Calculated properties

(101)-oriented Sc4Y5Mg surface (P4/mmm), 10.2 Å slab by SG4 → density of states within about 0.2 eV of the Fermi level 1.777 states/eV per atom
MgAuSb, (110) film, about 11 Å thick (on the ordered crystal's own axes), with Cd for the outermost Mg by HSE06 → density of states within about 0.2 eV of the Fermi level 0.170 states/eV per atom
Pt4Rh5 (I4/mmm) by HSE06 → density of states within about 0.2 eV of the Fermi level 1.124 states/eV per atom
(100)-oriented Hf4CN surface (I4_1md), 7.5 Å slab by HSE06 → density of states within about 0.2 eV of the Fermi level 0.457 states/eV per atom
Ni3IrSe8 (P-3m1), freestanding sheet, 1 ML by r2SCAN+rVV10 → density of states within about 0.2 eV of the Fermi level 0.531 states/eV per atom
Cr2O3, thin film exposing the (010) face, around 8 angstroms thick, outermost chromium swapped out for vanadium by MS-B86bl → density of states within about 0.2 eV of the Fermi level 0.350 states/eV per atom, spin polarisation near the Fermi level 99.96 %, largest spin moment on one atom 2.900 μB
(001)-oriented NiRu4 surface (Immm), 13.1 Å slab by r2SCAN+rVV10 → density of states within about 0.2 eV of the Fermi level 1.040 states/eV per atom
BaZnAl3, (100) film, about 13 Å thick, with Cd for the outermost Zn by HISS (remark: doubtful) → density of states within about 0.2 eV of the Fermi level 0.357 states/eV per atom
TaNbW4 (P-3m1) by r2SCAN+SOC → density of states within about 0.2 eV of the Fermi level 0.418 states/eV per atom
(100)-oriented Ti2HfN surface (Cmmm), 4.6 Å slab by r²SCAN → density of states within about 0.2 eV of the Fermi level 1.265 states/eV per atom
(11-20)-oriented Ni2TiLaGe2 surface (P-3m1), 8.2 Å slab by r2SCAN+rVV10 → density of states within about 0.2 eV of the Fermi level 0.862 states/eV per atom
(100)-oriented AlZr2Si2 surface (Immm), 7.7 Å slab by r²SCAN → density of states within about 0.2 eV of the Fermi level 0.496 states/eV per atom
PtY5Te4 (I4/mmm) by GGA-PBEsol (remark: doubtful) → density of states within about 0.2 eV of the Fermi level 0.580 states/eV per atom
Al3Sc2Ge2 (C2/m) by r²SCAN → density of states within about 0.2 eV of the Fermi level 0.306 states/eV per atom
Ta2WMoP4 (P-6m2) by HSE06 → density of states within about 0.2 eV of the Fermi level 0.381 states/eV per atom
(11-20)-oriented PtBa2 surface (R-3m), 11.3 Å slab by WC → density of states within about 0.2 eV of the Fermi level 0.654 states/eV per atom